DFT results

Bi₂SiTeO₈ [P-1, #2] by r2SCAN+rVV10 => bulk modulus 142 GPa
LiLa3Y3Al3Te2Se12 [P3] by r2SCAN+rVV10 => bulk modulus 50 GPa
Li₃MgGeP₃ [Cm, #8] by r²SCAN => bulk modulus 49 GPa
Sn₅TeS₄ [Cmc2₁, #36] by r²SCAN => bulk modulus 20 GPa
CaNiCo₂O₆ [P-31m, #162] by r2SCAN+rVV10 => bulk modulus 137 GPa
Ba₈O₇ [Fm-3m, #225] by LDA => bulk modulus 70 GPa
La₂Pd₁₁Ga₃Th₄O₁₀ [Cmce, #64] by r²SCAN => bulk modulus 145 GPa
LiFe2Rh3O8 [P4332] by r2SCAN+U => bulk modulus 186 GPa